Compound, Space group, Case, Method, Remark, Defect formation enthalpy ΔH_f [eV]
AuCs2O4Pd, Amm2, "neutral native palladium interstitial (Pd_i), 32-atom cell, from the pure elements", hybrid DFT (HSE06), doubtful: it includes the strain energy of another functional's geometry, -0.4
Ge2Sb4SeTe7, Pm, "neutral antimony-on-germanium antisite defect (SbGe) (site 1 of 2), 28-atom cell, from the pure elements", PET-OMAD-S (machine-learned potential), doubtful: it includes the strain energy of another functional's geometry, 0.0
Hf2O6PbSr, Imm2, "neutral oxygen vacancy (VO) (site 2 of 3), 30-atom cell, from the pure elements", DFT (LDA), -, 6.5
Zr3Pd2In, P4/mmm, "neutral Pd-on-In antisite, 24-atom cell, from the pure elements", AM05, doubtful: it includes the strain energy of another functional's geometry, 0.2
Ag6AlMg5, C2/m, "neutral magnesium-on-silver antisite defect (MgAg) (next to 6 Ag, 2 Al and 6 Mg), 24-atom cell, from the pure elements", SevenNet-l3i5 (machine-learned potential), -, 0.4
NiO6OsTl2, Fm-3m, "neutral thallium vacancy (VTl), 40-atom cell, from the pure elements", SOGGA, not the ground state; doubtful: it includes the strain energy of another functional's geometry, 1.8
HLaO, F-43m, "neutral lithium interstitial defect (Li_i), 24-atom cell, from the pure elements", MACE-MPA-0 (machine-learned potential), -, 1.1
Br5Cs2ITi, I4mm, "neutral titanium vacancy (VTi), 36-atom cell, from the pure elements", DFT-PBEsol, -, 5.9
B5N4P, Imm2, "neutral boron vacancy (VB) (next to 2 N and 2 P), 70-atom cell, from the pure elements", DFT (r2SCAN), -, -0.7
CsGdS2, R-3m, "neutral Gd interstitial, 28-atom cell, from the pure elements", DFT-PBEsol, -, 2.6
Pt9SnZn2, P4/mmm, "neutral carbon interstitial defect (C_i), 24-atom cell, from the pure elements", r2SCAN+SOC, doubtful: it includes the strain energy of another functional's geometry, 2.4
PtRhV2, Cmmm, "neutral platinum-on-rhodium antisite defect (Pt_Rh), 32-atom cell, from the pure elements", DFT (r2SCAN), -, -0.5
BBe2F2FrO3, R32, "neutral oxygen vacancy (VO), 36-atom cell, from the pure elements", DFT-PBEsol, doubtful: the cell isn't fully relaxed, 7.0
Y8Si3Te3Se, R-3m, "neutral Se-on-Si antisite, 30-atom cell, from the pure elements", optPBE-vdW, doubtful: it includes the strain energy of another functional's geometry, -2.0
Cd4Mg2SeTe5, Pmm2, "neutral tellurium vacancy (VTe) (site 2 of 5), 24-atom cell, from the pure elements", DFT-PBEsol, -, 2.7
BrLa5Sn3, P63/mcm, "neutral tin-on-bromine antisite defect (SnBr), 36-atom cell, from the pure elements", mBEEF, doubtful: it includes the strain energy of another functional's geometry, 2.6